First-principles data

An In atom (bonded to 6 O; 3.59 Å from the defect) at an O vacancy holding one H (charge -1; as H on metal; the missing O was bonded to 3 In and 1 Ga; nearest metals Zn at 1.4 Å, In at 1.8 Å, In at 2.3 Å, Ga at 3.0 Å and Ga at 3.5 Å) in low-density amorphous InGaZnO4 (5.53 g/cm³) was studied in HSE06 on r2SCAN geometries (remark: such values missed their lab check, which had only other elements; a learned potential made the glass; metals trap two of the electrons, and in HSE06 such forms are almost never as stable as charge +1; includes a lasting rearrangement of the glass), where its nuclear quadrupole interaction constant C_Q(¹¹⁵In) equals -131 MHz.
An In atom (bonded to 5 O; 2.62 Å from the defect) at interstitial H (charge -1; as a hydroxyl; nearest metals In at 2.5 Å, In at 2.5 Å, In at 2.6 Å, In at 2.8 Å and In at 2.8 Å) in a-In2O3 was studied in r²SCAN (remark: such values missed their lab check, which had only other elements; a learned potential made the glass; it may ionize in a larger cell; metals trap two of the electrons, and in HSE06 such forms are almost never as stable as charge +1; includes a lasting rearrangement of the glass), where its nuclear quadrupole interaction constant C_Q(¹¹⁵In) equals -222 MHz and its EFG asymmetry parameter η equals 0.33.
An In atom (bonded to 6 O at 2.06 to 2.36 Å) in amorphous In-Ga oxide (In:Ga = 1:1) (defect-free, quenched sample 1) was studied in r²SCAN (remark: such values missed their lab check, which had only other elements; a learned potential made the glass), where its nuclear quadrupole interaction constant C_Q(¹¹⁵In) equals -237 MHz and its EFG asymmetry parameter η equals 0.10.
An In atom (bonded to 6 O; 3.38 Å from the defect) at an O vacancy (charge +2; the missing O was bonded to 2 In and 1 Zn; nearest metals In at 2.1 Å, Zn at 2.2 Å, In at 2.6 Å, In at 3.3 Å and In at 3.4 Å) in non-crystalline In–Ga–Zn oxide with [In]:[Ga]:[Zn] = 10:1:1 was studied in r²SCAN (remark: such values missed their lab check, which had only other elements; a learned potential made the glass), where its nuclear quadrupole interaction constant C_Q(¹¹⁵In) equals -272 MHz and its EFG asymmetry parameter η equals 0.67.
An In atom (bonded to 6 O; 2.60 Å from the defect) at interstitial H (charge -1; as a hydroxyl; nearest metals In at 2.5 Å, Zn at 2.5 Å, In at 2.6 Å, In at 2.6 Å and Zn at 2.7 Å) in non-crystalline In–Ga–Zn oxide with [In]:[Ga]:[Zn] = 2:1:1 was studied in HSE06 on r2SCAN geometries (remark: such values missed their lab check, which had only other elements; a learned potential made the glass; metals trap two of the electrons, and in HSE06 such forms are almost never as stable as charge +1), where its nuclear quadrupole interaction constant C_Q(¹¹⁵In) equals -125 MHz.
An In atom (bonded to 5 O; 3.79 Å from the defect) at interstitial H (charge +1; as a hydroxyl; nearest metals Zn at 2.4 Å, In at 2.5 Å, Ga at 2.5 Å, Ga at 2.5 Å and Zn at 2.6 Å) in amorphous In-Ga-Zn oxide (In:Ga:Zn = 2:1:2) was studied in HSE06 on r2SCAN geometries (remark: such values missed their lab check, which had only other elements; a learned potential made the glass), where its nuclear quadrupole interaction constant C_Q(¹¹⁵In) equals 113 MHz.
An In atom (bonded to 5 O; 3.75 Å from the defect) at interstitial H (charge -1; as H on metal; nearest metals In at 1.9 Å, In at 2.1 Å, In at 3.6 Å, In at 3.7 Å and In at 3.8 Å) in a-InZnO (In:Zn = 2:1) was studied in HSE06 on r2SCAN geometries (remark: such values missed their lab check, which had only other elements; a learned potential made the glass; usually not the lowest form at this charge), where its nuclear quadrupole interaction constant C_Q(¹¹⁵In) equals -312 MHz.
An In atom (bonded to 6 O at 2.10 to 2.49 Å) in a-InZnO (In:Zn = 1:1) (defect-free quenched configuration #3) was studied in LAK on r2SCAN geometries (remark: such values missed their lab check, which had only other elements; a learned potential made the glass), where its nuclear quadrupole interaction constant C_Q(¹¹⁵In) equals -223 MHz.
Within LAK on r2SCAN geometries, an In atom (bonded to 5 O; to 6 O without the defect; 2.62 Å from the defect) at an O vacancy holding one H (charge +1; as H on metal; the missing O was bonded to 4 In and 1 Zn; nearest metals Zn at 1.9 Å, In at 2.4 Å, In at 2.6 Å, In at 2.8 Å and In at 2.8 Å) in a-InZnO (In:Zn = 5:1) (remark: such values missed their lab check, which had only other elements; a learned potential made the glass) is found to have a nuclear quadrupole interaction constant C_Q(¹¹⁵In) of -186 MHz.
An In atom (bonded to 5 O; to 6 O without the defect; 3.20 Å from the defect) at interstitial H (charge -1; as a hydroxyl; nearest metals Zn at 2.6 Å, In at 2.8 Å, In at 2.9 Å, In at 3.1 Å and In at 3.1 Å) in non-crystalline In–Ga–Zn oxide with [In]:[Ga]:[Zn] = 5:1:3 was studied in HSE06 on r2SCAN geometries (remark: such values missed their lab check, which had only other elements; a learned potential made the glass; metals trap two of the electrons, and in HSE06 such forms are almost never as stable as charge +1; includes a lasting rearrangement of the glass), where its nuclear quadrupole interaction constant C_Q(¹¹⁵In) equals -343 MHz.
Within HSE06 on r2SCAN geometries, an In atom (bonded to 5 O; to 6 O without the defect; 2.50 Å from the defect) at an O vacancy (charge +2; the missing O was bonded to 4 In and 1 Ga; nearest metals Ga at 2.2 Å, In at 2.2 Å, In at 2.4 Å, In at 2.5 Å and In at 2.6 Å) in amorphous In-Ga oxide (In:Ga = 3:1) (remark: such values missed their lab check, which had only other elements; a learned potential made the glass; includes a lasting rearrangement of the glass) is found to have a nuclear quadrupole interaction constant C_Q(¹¹⁵In) of -73 MHz.
Within r²SCAN, an In atom (bonded to 6 O; 2.80 Å from the defect) at an O vacancy holding one H (charge -1; as H on metal; the missing O was bonded to 3 In and 1 Ga; nearest metals Ga at 1.4 Å, In at 2.0 Å, In at 2.5 Å, In at 3.6 Å and Ga at 3.9 Å) in non-crystalline In–Ga–Zn oxide with [In]:[Ga]:[Zn] = 3:1:1 (remark: such values missed their lab check, which had only other elements; a learned potential made the glass; metals trap two of the electrons, and in HSE06 such forms are almost never as stable as charge +1) is found to have a nuclear quadrupole interaction constant C_Q(¹¹⁵In) of 155 MHz and an EFG asymmetry parameter η of 0.60.
Within r²SCAN, an In atom (bonded to 5 O; 3.86 Å from the defect) at interstitial H (charge +1; as a hydroxyl; nearest metals In at 2.6 Å, In at 2.7 Å, Ga at 2.9 Å, In at 3.0 Å and Ga at 3.1 Å) in non-crystalline In–Ga–Zn oxide with [In]:[Ga]:[Zn] = 3:1:2 (remark: such values missed their lab check, which had only other elements; a learned potential made the glass) is found to have a nuclear quadrupole interaction constant C_Q(¹¹⁵In) of -138 MHz and an EFG asymmetry parameter η of 0.28.
Within r²SCAN, an In atom (bonded to 6 O; 3.74 Å from the defect) at an O vacancy (charge +2; the missing O was bonded to 3 Ga; nearest metals Ga at 2.0 Å, Ga at 2.1 Å, Ga at 2.2 Å, Zn at 2.7 Å and Zn at 3.1 Å) in amorphous In-Ga-Zn oxide (In:Ga:Zn = 1:2:1) (remark: such values missed their lab check, which had only other elements; a learned potential made the glass) is found to have a nuclear quadrupole interaction constant C_Q(¹¹⁵In) of 179 MHz and an EFG asymmetry parameter η of 0.55.
An In atom (bonded to 6 O at 2.13 to 2.24 Å) in non-crystalline In–Ga–Zn oxide with [In]:[Ga]:[Zn] = 1:3:2 (defect-free quenched configuration #4) was studied in HSE06 on r2SCAN geometries (remark: such values missed their lab check, which had only other elements; a learned potential made the glass; the sign means little, as η is near 1), where its nuclear quadrupole interaction constant C_Q(¹¹⁵In) equals 152 MHz.
Within LAK on r2SCAN geometries, an In atom (bonded to 5 O; 3.88 Å from the defect) at an O vacancy (charge +2; the missing O was bonded to 3 In and 1 Zn; nearest metals In at 2.3 Å, Zn at 2.5 Å, In at 2.7 Å, In at 3.2 Å and In at 3.3 Å) in amorphous In-Zn oxide (In:Zn = 1:2) (remark: such values missed their lab check, which had only other elements; a learned potential made the glass) is found to have a nuclear quadrupole interaction constant C_Q(¹¹⁵In) of 168 MHz.
An In atom (bonded to 6 O at 2.11 to 2.24 Å) in non-crystalline In–Ga–Zn oxide with [In]:[Ga]:[Zn] = 2:2:1 (defect-free quenched configuration #2) was studied in r2SCAN with semicore states (remark: such values missed their lab check, which had only other elements; a learned potential made the glass), where its nuclear quadrupole interaction constant C_Q(¹¹⁵In) equals 154 MHz.